First-principles data

Crystal & Symmetry & Case & Method & Remark & Result \\
\hline
AuSnAs & P3m1 & (11-20) surface, 9.8 Å film & HSE06 & - & vacuum work function 4.72 eV \\
Sn$_{2}$GeSi$_{11}$ & Cm, No. 8 & - & PBEsol0 & - & computed maximum bandgap in the neighbourhood of the Fermi energy 1.180 eV; computed energy gap between occupied and unoccupied states 1.180 eV \\
ScInGa$_{2}$O$_{6}$ & Cm, No. 8 & V$_{\mathrm{Ga}}^{0}$ (4-fold site), 30-atom cell, μ$_{i}$ = μ$_{i}$(pure element) & PBEsol & - & energy of formation 9.35 eV \\
Pt$_{3}$Pd$_{2}$ & I4/mmm, No. 139 & - & PBEsol & - & lowest optical phonon frequency at Γ (imaginary shown as negative) 66.03 cm^-1 \\
cadmium silicon diphosphide chalcopyrite & - & Mn$_{\mathrm{Cd}}$, sublattice concentration 1/10 & HSE06 & - & lattice parameter a 5.685 Å; length of lattice vector c 10.46 Å; average distance from the dopant site to its 4 nearest neighbors 2.497 Å; relative variation of the volume per atom -0.510 % \\
Y$_{3}$Cu$_{4}$Si$_{2}$ & C2/m, No. 12 & - & PET-OMat-S (machine-learned potential) & - & atomic volume 18.5 Å³/atom \\
Y$_{2}$Pt$_{6}$Al & - & film with its surfaces parallel to the (001) planes, ~12 Å thick, indexed on the ordered crystal's axes, outermost Pt replaced by Au & PBEsol & - & vacuum work function 4.71 eV \\
In$_{4}$GaAlSb$_{6}$ & C2, No. 5 & Sn$_{\mathrm{In}}$ (site 1 of 4), Sn doping level: 8.33% & r2SCAN & - & near-Fermi-level density of states (DOS, window half-width ≈ 0.4 eV) 0.385 states/eV per atom \\
KIrS$_{2}$ & P$\bar{3}$m1, No. 164 & (11$\bar{2}$0) surface plane, thickness t = 11.0 Å & PBEsol & - & computed E$_{g}$ (direct) 0.423 eV \\
magnesium metagermanate ilmenite & - & Mo$_{\mathrm{Mg}}$, sublattice concentration 1/8 & r²SCAN+rVV10 & doubtful: differences from other cells or methods may come from unequal k-meshes, smearings or other settings & maximum spin magnetic moment on a single atom 1.443 Bohr magnetons \\
ScInTe3 & Cmc21 & - & r²SCAN+rVV10 & - & lattice parameter a 4.285 Å; unit-cell parameter b 21.82 Å; length of lattice vector c 7.063 Å; calculated density 5.458 g/cm3; mean nearest-neighbour distance 2.807 Å; mean spacing of neighbouring layers 10.91 Å \\
lithium superoxide & Pa$\bar{3}$, No. 205 & (001) surface plane, thickness t = 4.8 Å & r2SCAN & doubtful & shortest interatomic distance d$_{min}$ 1.328 Å \\
Zr$_{3}$Hf$_{2}$TiGe$_{2}$P & Amm2, No. 38 & - & LDA & doubtful: it includes the strain energy of another functional's geometry & mixing energy relative to Zr$_{3}$Ti$_{3}$Ge$_{2}$P and Zr$_{3}$Hf$_{3}$Ge$_{2}$P in the P$\bar{6}$2m structure 6.551 meV atom⁻¹ \\
Nb$_{3}$V & Fm$\bar{3}$m, No. 225 & (110) surface plane, thickness t = 6.8 Å & r2SCAN & - & vacuum work function 4.69 eV \\
Fe$_{3}$CoNi$_{6}$ & P2$_{1}$/m, No. 11 & - & PBEsol & without LO-TO splitting & highest phonon wavenumber at q = 0 (without LO–TO splitting) 302 cm^-1 \\
PtGeSb & P21/c & - & r2SCAN & - & lattice parameter a 6.503 Å; unit-cell parameter b 6.457 Å; length of lattice vector c 6.550 Å; calculated density 10.48 g/cm3; mean nearest-neighbour distance 2.556 Å; lattice angle β of the conventional cell 116.2 degrees \\
HoCu2In & Fm-3m & (110) surface, 4.6 Å film & PBEsol & - & mean nearest-neighbour distance 2.687 Å; vertical distance between the film's topmost and bottommost nuclei 3.076 Å; shortest interatomic distance d$_{min}$ 2.637 Å \\
In2Si2O7 & C2/m & H substituting for O (site 3 of 3), 1 in 28 & r2SCAN & - & lattice parameter a 6.732 Å; unit-cell parameter b 8.651 Å; length of lattice vector c 4.706 Å; mean separation between the doped site and its nearest neighbour (NN) 1.497 Å; relative variation of the volume per atom 1.291 % \\
NbWSnS$_{6}$ & Cm, No. 8 & 2D form, layer count 2 & vdW-DF3-opt2 & - & vacuum work function 6.00 eV \\
RaAgPoF & P4/nmm, No. 129 & (100) surface plane, thickness t = 4.7 Å & N12 & - & ionization potential 3.40 eV \\
Ru$_{2}$PtAl$_{3}$ & Cmmm, No. 65 & N$_{\mathrm{i}}^{0}$, periodic cell with 24 atoms & HSE06 & - & near-Fermi-level density of states (DOS, window half-width ≈ 0.4 eV) 0.113 states/eV per atom \\
LiYbS2 & R-3m & Te substituting for S, 1 in 14 & r2SCAN & - & near-Fermi-level density of states (DOS, window half-width ≈ 0.4 eV) 2.777 states/eV per atom \\
LaY$_{2}$Pd$_{9}$ & P4/mmm, No. 123 & V$_{\mathrm{Pd}}^{0}$ (site 1 of 4), 24-atom cell, μ$_{i}$ = μ$_{i}$(pure element) & PBEsol & - & energy of formation 1.33 eV \\
CaCu2Sb2O4Se2 & I4/mmm & neutral Cu-on-Sb antisite, 44-atom cell, from the pure elements & MACE-MPA-0 (machine-learned potential) & doubtful: it includes the strain energy of another functional's geometry & energy of formation 2.25 eV \\